compound; space group; system; functional; remark; result
orthorhombic Mg8B5N10I; Imma; V(I) defect; r2SCAN with HSE06 band edges; -; emission bandwidth at 300 K for hole capture by a center of charge 0 0.52 eV
orthorhombic CaTi2O5; Pbam; Ca(i) defect; r2SCAN with HSE06 band edges; further charges may be stable; emission bandwidth at 300 K for hole capture by a center of charge +1 0.56 eV
B-Ta2O5; C2/c; Er(Ta) defect; DD-RSH-CAM; further charges may be stable; full width at half maximum of the emission band at 300 K for electron capture at charge -1 0.82 eV
monoclinic Li2B6O9F2; Cc; F(i) defect; r2SCAN with HSE06 band edges; -; full width at half maximum of the emission band at 300 K for electron capture at charge 0 1.09 eV